First-principles data

With r2SCAN+rVV10, we obtain for the 4-cation-layer rutile (P42/mnm) GeO2(110) slab in vacuum (2×1 cell, with 4 H2O taken up on each face per 36 Å² cell) (remark: not checked against measurements) a mean surface M–(μ_2-O) bond distance of 1.83 Å, a ⟨q_Bader⟩ of surface O_2c of -1.28 e, a mean surface M–(μ_3-O) bond distance of 1.89 Å, a ⟨q_Bader⟩ of surface O_3c of -1.30 e, an average bond length of surface OH bonded to 1 metal atom of 1.91 Å and a mean Bader charge of surface μ_1-OH of -0.66 e.
Calculations on a polar o-phase (Pca21) Hf0.5Zr0.5O2 (111) film with 3 layers of metal ions and vacuum on both sides (polar axis c, Hf and Zr in alternate planes, bare) with r2SCAN+rVV10 (remark: not checked against measurements) yield an average bond length d_avg of O coordinated to 2 metal atoms at the surface with positive polarization charge of 2.03 Å, a ⟨q_Bader⟩ of O_2c at the positive polar surface of -1.30 e, an average bond length d_avg of O coordinated to 3 metal atoms at the surface with positive polarization charge of 2.14 Å, a ⟨q_Bader⟩ of O_3c at the positive polar surface of -1.34 e, an average bond length d_avg of O coordinated to 4 metal atoms at the surface with positive polarization charge of 2.18 Å and a ⟨q_Bader⟩ of O_4c at the positive polar surface of -1.35 e.
With r2SCAN+rVV10, we obtain for a polar o-phase (Pca21) HfO2 (101) film with 8 layers of metal ions and vacuum on both sides (polar axis c, at +3% biaxial strain, with 1 × (OH⁻ added on the positive face and H⁺ added on the negative face) per 39 Å² cell) (remark: not checked against measurements) a mean d(M–O_2c) at the P⁻ surface of 1.98 Å, an average partial charge (Bader) of O with cation coordination number 2 at the negative polar surface of -1.25 e, a mean d(M–O_3c) at the P⁻ surface of 2.17 Å, an average partial charge (Bader) of O with cation coordination number 3 at the negative polar surface of -1.32 e, an average M–OH distance for OH bridging 2 metal centers on the P− side of 2.25 Å and a mean q_Bader of OH bound to 2 cations (P− surface) of -0.71 e.
With r2SCAN+rVV10, we obtain for a free-standing (100) film of 6 cation layers cut from antipolar orthorhombic (Pbca) ZrO2 (indexed on a 10.1 × 5.3 × 5.1 Å cell, at -1.5% biaxial strain, bare) (remark: not checked against measurements) a mean surface M–(μ_2-O) bond distance of 1.99 Å, a ⟨q_Bader⟩ of surface O_2c of -1.24 e, a mean surface M–(μ_4-O) bond distance of 2.21 Å and a ⟨q_Bader⟩ of surface O_4c of -1.37 e.
Calculations on a free-standing (001) film of 6 cation layers cut from anatase (I41/amd) TiO2 (in-plane lattice relaxed, with areas as cut, bare) with r2SCAN+rVV10 (remark: not checked against measurements) yield a mean surface M–(μ_2-O) bond distance of 1.86 Å, a ⟨q_Bader⟩ of surface O_2c of -1.13 e, a mean surface M–(μ_3-O) bond distance of 1.95 Å and a ⟨q_Bader⟩ of surface O_3c of -1.19 e.
Calculations on a free-standing (001) film of 6 cation layers cut from β (C2/m) Ga2O3 (indexed on a 12.2 × 3.0 × 5.8 Å cell, in-plane lattice relaxed, with areas as cut, bare) with r2SCAN+rVV10 (remark: not checked against measurements) yield a mean surface M–(μ_2-O) bond distance of 1.76 Å, a ⟨q_Bader⟩ of surface O_2c of -1.22 e, a mean surface M–(μ_3-O) bond distance of 1.94 Å, a ⟨q_Bader⟩ of surface O_3c of -1.25 e, a mean surface M–(μ_4-O) bond distance of 2.06 Å and a ⟨q_Bader⟩ of surface O_4c of -1.30 e.